Computed values

## FeCoB [Fmmm], (111) surface, ending in Fe over B
r2SCAN results
surface energy σ: 2.7 J/m^2

## (110)-oriented S4 Se4 Si1 V4 surface [F-43m, No. 216], terminated by a half-occupied layer of Se2S2, with V, V2SiSe2S2, V and Se2S2 beneath
r2SCAN results
surface energy σ: 0.5 J/m^2

## (001)-oriented Ru3 W1 surface [Pmmn, No. 59], terminated by 2 Ru, with WRu beneath
r2SCAN results
surface energy σ: 2.7 J/m^2

## (100)-oriented Cl9 Nd7 S6 surface [P2/c, No. 13], terminated by a half-occupied layer of Cl, with Cl and Nd beneath
r²SCAN+rVV10 results
surface energy σ: 0.5 J/m^2

## (110)-oriented cubic YOF surface [F-43m, No. 216], YOF-terminated, with YOF beneath
r2SCAN results
surface energy σ: 1.1 J/m^2

## CaBi2RhO6 [P21/c], (010) surface, ending in half a plane of O over O, BiO, CaRh, BiO, O, 2 O and O
r2SCAN results
surface energy σ: 0.8 J/m^2

## (120)-oriented B4 Ga1 Na3 O9 surface [P2_1/m, No. 11], O-terminated, with O, Na and B beneath
r2SCAN results
surface energy σ: 1.0 J/m^2

## Al5O6(BO3) [Cmc21], (110) surface, ending in O (out of AlO2) over AlO (out of AlO2) and Al
r2SCAN results
surface energy σ: 2.0 J/m^2

## (10-11)-oriented Cr1 O6 Sc1 Sr3 surface [R-3c, No. 167], terminated by a half-occupied layer of Cr, with O beneath
r²SCAN+U results
surface energy σ: 1.8 J/m^2

## (100)-oriented Ge1 Pt1 Y1 surface [Pnma, No. 62], terminated by a half-occupied layer of Y, with Ge beneath
r2SCAN results
surface energy σ: 1.5 J/m^2

## (131)-oriented Ca5 Sn1 Te6 surface [C2/m, No. 12], Ca5 Sn1 Te6-terminated, with Ca5 Sn1 Te6 beneath
r²SCAN+rVV10 results
surface energy σ: 0.4 J/m^2

## (100)-oriented baddeleyite-type TiO2 surface [P2_1/c, No. 14], O-terminated, with Ti beneath
r2SCAN results
surface energy σ: 1.3 J/m^2
measured: TiO2 (rutile, P42/mnm): mean surface energy 2.2 J/m² (calorimetry)

## CuMnFeS4 [P4122], (110) surface, ending in half a plane of Cu over Mn2Fe2S8
r2SCAN results
surface energy σ: 0.5 J/m^2

## (001)-oriented Rh1 Si1 surface [Pnma, No. 62], Si-terminated, with Rh beneath
r2SCAN results
surface energy σ: 2.3 J/m^2

## (010)-oriented Cr1 Nb1 O4 surface [C2/m, No. 12], Cr1 Nb1 O4-terminated, with Cr1 Nb1 O4 beneath
r²SCAN+U results
surface energy σ: 1.1 J/m^2

## BiInTaO6 [P42nm], (100) surface, ending in O over 2 O
r2SCAN results
surface energy σ: 0.9 J/m^2